We ran r2SCAN+rVV10 on a tetragonal Mo2B(101)/hexagonal Ru(10-10) stack, coincidence cell 3 and found that its work of separation is 5.92 J/m², its shortest distance across is 2.10 Å and its contact potential is -0.524 eV.
When rhombohedral NiS(02-21) on chalcopyrite AgAlTe2(101) is calculated with r2SCAN+rVV10 with HSE06 band edges (remark: this method failed a lab check: a barrier's change between two metals on one substrate), the electron barrier is 1.46 eV and the hole barrier is 0.502 eV.
When a film of orthorhombic Na2S5(110) on tetragonal CuInS2(110) is calculated with r2SCAN+rVV10 with HSE06 band edges, the valence offset (film less substrate) is -0.509 eV and the conduction offset (film less substrate) is 1.08 eV.
We ran r2SCAN+rVV10 on a TiAl3-type NbGa3(001)/cubic TiC(100) stack and found that its work of separation is 2.33 J/m², its shortest distance across is 2.04 Å and its contact potential is -0.236 eV.
When a film of orthorhombic Te2SO7(010) on tetragonal ThOTe(001) is calculated with r2SCAN+rVV10 with HSE06 band edges, the valence offset (film less substrate) is -4.18 eV and the conduction offset (film less substrate) is 0.100 eV.
We ran r2SCAN+rVV10 with HSE06 band edges on orthorhombic Pd3Te2(010) on tetragonal HgCdTe2(100) [zincblende (110)] (remark: this method failed a lab check: a barrier's change between two metals on one substrate) and found that its electron barrier is -0.0793 eV and its hole barrier is 0.512 eV.
We ran HSE06 with spin–orbit coupling on Ge/ZnS0.25Se0.625Te0.125 on a (110) Ge substrate and found that its hole barrier from the first layer into the second is 1.39 eV, its calculated first layer's gap is 0.716 eV and its calculated second layer's gap is 2.15 eV.
When Cd(0001) on a MoC(10−10) substrate is calculated with r2SCAN+rVV10, the work of separation is 1.59 J/m², the work of adhesion (at most twice the metal's surface energy) is 0.919 J/m², the contact angle is 0 degrees and the spacing is 2.40 Å.